DFT results

underdense amorphous InGaZnO4 of density 5.53 g/cm³, O atom (neighbours Ga at 1.81 Å (which has 3 O), In at 2.16 Å (5 O), In at 2.18 Å (6 O); 3.17 Å from the defect) at an O vacancy (charge +1; the missing O was bonded to 3 In and 1 Ga; nearest metals In at 1.8 Å, Ga at 2.0 Å, In at 2.5 Å, In at 2.6 Å and Zn at 3.2 Å) / HSE06 on r2SCAN geometries (remark: not checked against measurements; a learned potential made the glass; this form is never the stable one in HSE06) / ¹⁷O Fermi contact term -30.2 MHz / smallest-magnitude principal value of the ¹⁷O hyperfine tensor -19.0 MHz / intermediate-magnitude principal value of the ¹⁷O hyperfine tensor -19.2 MHz / ¹⁷O hyperfine principal value (largest in magnitude) -52.4 MHz
the gas-phase ion-pair formation e⁻ + BMe3(NCMe) → BMe2(NCMe)⁺ + CH3⁻ + e⁻, NCMe: acetonitrile / PBE0-D3(BJ)//ωB97X-D3(BJ) (remark: not checked against measurements) / thermochemical threshold at 0 K 8.37 eV
freestanding HfO2 membrane with (011) faces and 8 cation layers, derived from the monoclinic P21/c polymorph, H2O adsorbed on both faces, 5 per 37 Å² on each / one-shot HSE06 on r2SCAN+rVV10 orbitals and geometries (remark: not checked against measurements) / energy with respect to the bulk monoclinic (P21/c) phase and isolated H2O at 0 K -178.3 meV per cation
Si(100)-p(2×2) (clean, buckled dimers), Si atom (bonded to H and 3 N) of intact adsorbed SiH(NMe2)3, surface concentration Γ = 0.85 nm⁻² / HSE06 ΔSCF on r2SCAN+rVV10 geometries (remark: its lab check passed, but had no case like this; at best metastable, as a reacted form is lower) / binding energy Eb of the silicon 2p3/2 level with respect to the vacuum level of the surface without adsorbates (calibrated to one measured line) 108.12 eV / ΔBE(Si 2p3/2) vs. the substrate peak 3.83 eV